Within optB86b-vdW, Al3Co2Zn [P4/mmm] is found to have a density of electronic states g(E) within roughly 0.2 eV on either side of the Fermi level of 0.486 states/eV per atom, a spin polarization near EF of 18.86 % and a maximum spin magnetic moment on a single atom of 0.273 Bohr magnetons.
the AlC2Ta2Zr3 (11-20) surface [P3m1] (6.3 Å film) was studied in PBEsol, where its density of electronic states g(E) within roughly 0.2 eV on either side of the Fermi level equals 0.746 states/eV per atom.
Within r²SCAN, the CrMo2W (110) surface [P4/mmm] (8.7 Å film) is found to have a density of electronic states g(E) within roughly 0.2 eV on either side of the Fermi level of 0.898 states/eV per atom.
Within PBEsol, a (110) surface slab of AlCa2Sr (about 8 Å thick (on the ordered crystal's own axes), with La for the outermost Ca) is found to have a density of electronic states g(E) within roughly 0.2 eV on either side of the Fermi level of 1.288 states/eV per atom.
Within HSE06, the (001) surface of ScNi4As2 [P42/mnm] (9.3 Å film) is found to have a density of electronic states g(E) within roughly 0.2 eV on either side of the Fermi level of 0.512 states/eV per atom.
Within r²SCAN, the MnNbRuTi (110) surface [P4mm] (19.3 Å film) is found to have a density of electronic states g(E) within roughly 0.2 eV on either side of the Fermi level of 0.446 states/eV per atom.
Within HISS, the (10-10) surface of Zr3Ir2RhGa3 [P-62m] (6.2 Å film) is found to have a density of electronic states g(E) within roughly 0.2 eV on either side of the Fermi level of 0.633 states/eV per atom.
Within N12, the (100) surface of Ca4Zn3In [I4/mmm] (7.8 Å film) is found to have a density of electronic states g(E) within roughly 0.2 eV on either side of the Fermi level of 0.893 states/eV per atom.